Computed values

formula  space group  theory  ħω_p [eV]  r.m.s. Fermi speed [×10⁵ m/s]  bulk resistivity × electron mean free path [×10⁻¹⁶ Ω m²]  ωp,min [eV]  maximum plasma frequency [eV]  figure of merit ρλ along the optimal transport axis [×10⁻¹⁶ Ω m²]
RhMg13  C2/m  r2SCAN  4.40  7.06  19.9  4.32  4.55  19.1
La2CuAl  Imm2  r2SCAN  3.95  4.29  14.8  3.51  4.45  12.2
Zn5PtPd2  I4/mmm  r2SCAN  6.13  8.66  12.0  5.76  6.31  11.3
Zn17In2  R-3m  r2SCAN  6.97  10.3  11.0  6.42  7.23  10.4
AlNi2Ti5Zr2  P4/mbm  r2SCAN  2.89  2.51  16.4  1.54  4.50  7.03
Ca4InGa  C2/c  r2SCAN  2.18  3.51  47.7  1.07  3.43  24.4
CoIrSe6  P-1  r2SCAN  0.61  2.20  304  0.46  0.75  216
Sn4CuRh  I41/amd  r2SCAN  5.02  7.74  16.1  4.99  5.07  15.8
RbIrCdIn2  P4/mmm  r2SCAN  2.20  5.12  62.4  2.16  2.27  61.7
InRh2NiC  P4/mmm  r2SCAN  3.39  2.99  14.2  3.25  3.64  12.9
BiZnSr2Sb  P21/m  r²SCAN+rVV10  0.48  2.86  634  0.35  0.63  393
ScCuIn  P-62m  r2SCAN  3.20  4.69  24.3  1.45  5.15  10.1
SnGaRu2  P4/mmm  r2SCAN  6.06  7.92  11.4  6.03  6.13  11.2
Pt12In3Bi  P4/mmm  r2SCAN  2.56  2.81  23.2  1.68  2.90  18.4
Co3NiSb12  R-3  r2SCAN  1.73  3.07  55.2  1.59  1.80  51.8
Al7Au12Ba2  P-6  r2SCAN  3.69  5.91  22.4  2.93  4.87  13.7